Computed values

formula, space group, case, functional, mean transverse strain [%]
O6 Pb1 Sn1 Sr1 Ti1, #160, under uniaxial strain of +1.5% in the [0001] direction, GGA-PBE, -0.347
ThRu2Ge2, I4/mmm, -0.8% uniaxial strain along [110], r²SCAN, 0.208
Hg2 Se1 Te1, #115, under uniaxial strain of -3% in the [001] direction, GGA-PBE, 1.253
bismuth vanadium sulfide BiVS4, #187, under uniaxial strain of +2.4% in the [1-100] direction, PBE+D3(BJ), -1.077
S3 Se1 Ti1 Zr1, #156, under uniaxial strain of +1% in the [11-20] direction, r²SCAN+D3(BJ), -0.190
yttrium chromium germanide YCr6Ge6, #191, under uniaxial strain of +0.5% in the [0001] direction, GGA-PBEsol, -0.105
aktashite (Cu6Hg3As4S12), -, under uniaxial strain of -2% in the [0001] direction, GGA-PBEsol, 0.571
intermetallic Ru2PtAgAl, #107, under uniaxial strain of +1.5% in the [110] direction, GGA-PBEsol, -0.536
intermetallic WMoRu6, #187, under uniaxial strain of -2.25% in the [1-100] direction, GGA-PBE, 0.603
P1 Sb1 Sc1 Ta1, #187, under uniaxial strain of -2.4% in the [1-100] direction, GGA-PBEsol, 0.812
intermetallic Ru5Ir, #155, under uniaxial strain of -1% in the [11-20] direction, r²SCAN, 0.253
Pt3 S1 Se5, #156, under uniaxial strain of -1.5% in the [11-20] direction, PBE+D3(BJ), 0.615
N11 Si6 Y3, #100, under uniaxial strain of +1% in the [001] direction, GGA-PBE, -0.137
barium yttrium tantalate, #123, under uniaxial strain of -1% in the [110] direction, GGA-PBEsol, 0.197
manganese zinc oxide MnZn5O6, #156, under uniaxial strain of +1.5% in the [11-20] direction, GGA-PBE, -0.546
Cu2 S1 Se1, #156, under uniaxial strain of +0.75% in the [0001] direction, GGA-PBE, -0.129